First-principles data

1. Sc5As2S [Pnma], (011) surface: DFT-r2SCAN adsorption energy of intact H2 (r²SCAN) -0.28 eV
2. (100)-oriented Sc2GaAs surface [Cmcm]: DFT-r2SCAN adsorption energy of intact H2 (r²SCAN) -0.27 eV
3. (210)-oriented wurtzite-stannite copper cadmium germanium sulfide surface: DFT-r2SCAN adsorption energy of intact H2 (r²SCAN) -0.08 eV
4. (100)-oriented B1 lanthanum monosulfide surface: DFT-r2SCAN adsorption energy of intact H2 (r²SCAN) -0.10 eV
5. Zn3TeS2 [Imm2], (100) surface: DFT-r2SCAN adsorption energy of intact H2 (r²SCAN) -0.06 eV
6. (0001)-oriented Y3Ni13B2 surface [P6/mmm]: DFT-r2SCAN adsorption energy of intact H2 (r²SCAN) -0.28 eV
7. (111)-oriented η-Ti4Cu2O surface: DFT-r2SCAN adsorption energy of intact H2 (r²SCAN) -0.61 eV
8. (102)-oriented Zn3BeS4 surface [I-42m]: DFT-r2SCAN adsorption energy of intact H2 (r²SCAN) -0.07 eV